Calculated properties

| formula | symmetry | method | excess enthalpy over a mechanical mixture of P3m1 ZrSn3S8 and P3m1 HfSn3S8 [meV per atom] |
|---|---|---|---|
| HfZrSn6S16 | Cm, no. 8 | r²SCAN+D3(BJ) | 0.037 |